Simulation summary

monoclinic Bi$_2$PbIn$_2$ [C2/m] was studied in r2SCAN (remark: doubtful), where its formation enthalpy equals 0.05 eV/atom.
trigonal V$_2$TaS$_5$Se [P3m1] was studied in LDA (remark: doubtful), where its formation enthalpy equals -1.05 eV/atom.
trigonal Hg$_3$Mg$_3$Se$_4$Te$_2$ [P3m1] was studied in r2SCAN, where its formation enthalpy equals -0.78 eV/atom.
Within r2SCAN, tetragonal SnCoCa [P4/nmm] is found to have a formation enthalpy of -0.32 eV/atom.